First-principles data

Q: What does r2SCAN+U give for AgNiAuF<sub>6</sub> (space group P-31c) (T/K = 300)?
A: The κ<sub>L</sub> is 1.6 W m-1 K-1, the k<sub>L</sub> (no isotope scattering) is 1.6 W m-1 K-1, the κ<sub>L</sub> at 100 nm grain size is 1.4 W m-1 K-1, the thermal diffusivity due to phonons is 0.63 mm²/s, the constant-volume heat capacity is 2.59 MJ/(m³ K) and the anharmonic phonon line width in % of frequency (heat-capacity-weighted average) is 4.0.